DFT results

Crystal & Space group & System & Method & Remark & Result \\
\hline
YRu2Ge2 & I4/mmm & Sb substituting for Ge, 1 in 10 & r2SCAN+SOC & - & density of states within about 0.4 eV of the Fermi level 0.478 states/eV per atom \\
PPt$_3$Sr & C2/m, monoclinic & lanthanum atom occupying a strontium lattice site (LaSr), 1 out of 6 & DFT (PBEsol) & - & density of states within about 0.4 eV of the Fermi level 0.418 states/eV per atom \\
Hf$_3$N$_7$TiZr$_3$ & I4mm, tetragonal & phosphorus atom occupying a nitrogen lattice site (PN) (site 5 of 7), doped with 14.3% phosphorus & rev-vdW-DF2 & - & density of states within about 0.4 eV of the Fermi level 0.364 states/eV per atom \\
MoSn$_5$ & I4/mcm, tetragonal & neutral molybdenum vacancy (VMo), supercell size: 24 atoms & HSE06 hybrid DFT & - & density of states within about 0.4 eV of the Fermi level 0.391 states/eV per atom \\
GaPt$_6$Ta & P4/mmm, tetragonal & - & r2SCAN+SOC & - & density of states within about 0.4 eV of the Fermi level 0.283 states/eV per atom \\
AlCr$_4$W & F$\bar{4}$3m, cubic & neutral tungsten vacancy (VW), supercell size: 24 atoms & AM05 & - & density of states within about 0.4 eV of the Fermi level 0.826 states/eV per atom \\
Hf$_6$N$_7$Zr & C2/m, monoclinic & neutral hydrogen interstitial (H$_\text{i}$), supercell size: 42 atoms & HSE06 hybrid DFT & - & density of states within about 0.4 eV of the Fermi level 0.255 states/eV per atom \\
GaNi$_5$Se$_8$ & I$\bar{4}$m2, tetragonal & - & HSE12s & - & density of states within about 0.4 eV of the Fermi level 0.370 states/eV per atom \\
UOS (uranium oxysulfide) & P4/nmm, tetragonal & bromine atom occupying a sulfur lattice site (BrS), 1 out of 8 & DFT (PBEsol) & doubtful & density of states within about 0.4 eV of the Fermi level 1.766 states/eV per atom; spin polarisation near the Fermi level 90.91 % \\
Cl$_3$Cs$_2$F$_2$Zn & Amm2, orthorhombic & - & WC & - & density of states within about 0.4 eV of the Fermi level 1.145 states/eV per atom \\
CaPd$_2$Zn$_2$ & I4/mmm, tetragonal & neutral boron interstitial (B$_\text{i}$), supercell size: 30 atoms & r2SCAN meta-GGA & - & density of states within about 0.4 eV of the Fermi level 0.348 states/eV per atom \\
2H-AgNiO2 & P63/mmc & neutral F interstitial, 32-atom cell & r2SCAN meta-GGA & doubtful: the cells may differ in a second way, such as a distortion that only some of them made, so their differences needn't come from the stated change & density of states within about 0.4 eV of the Fermi level 0.263 states/eV per atom; spin polarisation near the Fermi level 95.19 %; largest spin moment on one atom 1.386 μB \\
Mg5HfAu6 & P-1 & neutral Mg vacancy (site 3 of 3), 24-atom cell & LDA+SOC & - & density of states within about 0.4 eV of the Fermi level 0.393 states/eV per atom \\
GaPd$_{14}$V & P4/mmm, tetragonal & neutral palladium vacancy (Vac$_\text{Pd}$) (site 2 of 5), supercell size: 32 atoms & r2SCAN meta-GGA & - & density of states within about 0.4 eV of the Fermi level 1.110 states/eV per atom; spin polarisation near the Fermi level 20.58 %; largest spin moment on one atom 1.715 μB \\
TaNbC2 & R3m & P substituting for C (site 3 of 8), 4.17% P & DFT (PBEsol) & - & density of states within about 0.4 eV of the Fermi level 0.344 states/eV per atom \\
La$_2$Pd$_5$Zn$_2$ & P4/mmm, tetragonal & neutral zinc interstitial (Zn$_\text{i}$), supercell size: 36 atoms & SOGGA & - & density of states within about 0.4 eV of the Fermi level 0.414 states/eV per atom \\
Hg$_3$Th & P6$_3$/mmc, hexagonal & - & r2SCAN+SOC & - & density of states within about 0.4 eV of the Fermi level 0.559 states/eV per atom \\
Sc$_5$Si$_3$ & P6$_3$/mcm, hexagonal & indium atom occupying a silicon lattice site (InSi), 1 out of 12 & r2SCAN+rVV10+SOC & - & density of states within about 0.4 eV of the Fermi level 0.627 states/eV per atom \\
AuCaIn$_2$ & Cmcm, orthorhombic & - & r2SCAN meta-GGA & - & density of states within about 0.4 eV of the Fermi level 0.303 states/eV per atom \\
Mg5Zn2In & Fmmm & - & DFT-LDA & - & density of states within about 0.4 eV of the Fermi level 0.378 states/eV per atom \\
Ag$_2$Mg$_4$Pd & R$\bar{3}$m, rhombohedral & - & HSE06 hybrid DFT & - & density of states within about 0.4 eV of the Fermi level 0.289 states/eV per atom \\
Ir$_2$PdY$_3$ & C2/m, monoclinic & platinum atom occupying a palladium lattice site (PtPd), 1 out of 4 & r2SCAN meta-GGA & - & density of states within about 0.4 eV of the Fermi level 0.415 states/eV per atom \\
Al$_4$C$_6$Hf$_2$Zr & R3m, rhombohedral & lead atom occupying an aluminum lattice site (PbAl) (site 3 of 4), 1 out of 16 & r2SCAN+SOC & - & density of states within about 0.4 eV of the Fermi level 0.108 states/eV per atom \\
Mn$_4$Si$_2$Y & Cmmm, orthorhombic & - & HSE06 hybrid DFT & - & density of states within about 0.4 eV of the Fermi level 0.438 states/eV per atom \\
V$_8$Zn & I4/mmm, tetragonal & neutral vanadium vacancy (Vac$_\text{V}$) (next to 13 V and 1 Zn), supercell size: 27 atoms & r2SCAN meta-GGA & - & density of states within about 0.4 eV of the Fermi level 1.183 states/eV per atom \\
Pd$_3$Ru$_3$Ta$_2$ & Pmmm, orthorhombic & platinum atom occupying a palladium lattice site (PtPd) (next to 2 Pd, 6 Ru and 4 Ta), 1 out of 12 & r2SCAN meta-GGA & - & density of states within about 0.4 eV of the Fermi level 0.661 states/eV per atom \\
CGe$_5$Si$_2$ & Cm, monoclinic & neutral lithium interstitial (Li$_\text{i}$), supercell size: 32 atoms & GFN1-xTB (tight binding) & - & density of states within about 0.4 eV of the Fermi level 0.166 states/eV per atom \\
AlIn$_5$ & Cmmm, orthorhombic & neutral indium vacancy (VIn) (site 2 of 3), supercell size: 36 atoms & HSE12 & - & density of states within about 0.4 eV of the Fermi level 0.384 states/eV per atom \\
Hf$_2$Se$_7$Ta$_2$Te & Pm, monoclinic & - & r2SCAN-L & - & density of states within about 0.4 eV of the Fermi level 0.376 states/eV per atom \\
CV2 & Pbcn & - & DFT-LDA & - & density of states within about 0.4 eV of the Fermi level 0.683 states/eV per atom \\
Ge$_4$Si$_3$Sn$_5$ & Cm, monoclinic & - & r2SCAN+SOC & - & density of states within about 0.4 eV of the Fermi level 0.120 states/eV per atom \\
Cs$_3$F$_8$Rb & Immm, orthorhombic & - & DFT (PBEsol) & - & density of states within about 0.4 eV of the Fermi level 0.537 states/eV per atom; shear modulus (Hill average) 13.81 GPa; Young's modulus (Hill average) 34.33 GPa; energy of mixing from CsF2 and RbF2 in the I4/mmm structure 2.766 meV/atom; Poisson's ratio (Hill average) 0.243; longitudinal speed of sound in a polycrystal 3.033 km/s \\